Calculated properties

[HSE06 hybrid DFT] SrSn3O4 (space group P-62c): optical permittivity ε_opt = 5.54, RI = 2.35, linear birefringence = 0.097, sub-gap reflectivity R = 0.163, electronic dipole polarizability = 20.9 Å³ per formula unit